Computed values

At the r2SCAN on HSE06 geometries level, a defect pair of a substitutional Ca impurity at the Y site and a substitutional Hf impurity at the Y site in C-type Y₂O₃ (charge -1, spin 1/2, on the Y site with 6 O at a mean 2.28 Å and the Y site with 6 O at a mean 2.28 Å, about C1 symmetry, nucleus: Y with 6 O at 2.24 to 2.38 Å, 3.79 Å from the atom with the most spin) shows an integrated spin magnetization in the atom's Voronoi volume of 0.126 electrons.